formula	theory	distance between the Co and Cl atoms of the reacting bond in the first reactant [angstrom]	Mayer bond order of the reacting Co-Cl bond in the first reactant	Hirshfeld partial charge on the Co atom of the first reactant [e]	reacting Si-H bond distance in reactant 2 [angstrom]	second-reactant Mayer bond order for the Si–H bond that undergoes reaction	q_Hirshfeld(Si) in reactant 2 [e]
the gas-phase ligand exchange CoCl2 + SiH2Cl2 → CoHCl + SiHCl3	ωB97X-D3(BJ)	2.09	1.13	0.44	1.47	0.94	0.35